Within DFT-r2SCAN, the Si3≡C• center with its central C replaced by P near the polar-face 4H-SiC/SiO<sub>2</sub> interface (1.0 Å into the 4H-SiC from interface 2, the C face, (000-1), of 4H-SiC against SiO2) (remark: one site in one model; not checked against measurements) is found to have a passivation reaction energy (negative if exothermic) exchanging atoms with black P and graphite (Fermi level at mid-gap of 4H-SiC) of -0.91 eV.